Computed values

DD-RSH-CAM predicts that Ir on Al's site in zinc-blende AlP in F-43m has a distance between Ir and its nearest neighbor P in the +2 charge state of 2.27 Å, an off-centre displacement of the Ir atom at charge +2 of 0.05 Å, a distance between Ir and its nearest neighbor P in the +1 charge state of 2.28 Å, an off-centre displacement of the Ir atom at charge +1 of 0.06 Å, a distance between Ir and its nearest neighbor P in the 0 charge state of 2.29 Å and an off-centre displacement of the Ir atom at charge 0 of 0.21 Å.